Compound & Case & Functional & Remark & E$_{a}$ from the adsorbed state [eV] \\
\hline
clean (100) surface of TiN & reaction RuO4 → RuO3* + O* at a full inhibitor layer of diethyl sulfide (bound by Et2S → C2H5S* + C2H5*; 2.2 per nm²), A = 1.78 nm² per cell & r²SCAN+rVV10 & not checked against measurements; an unconfirmed saddle; its electronic state is in doubt; other bonds change too & 0.15 \\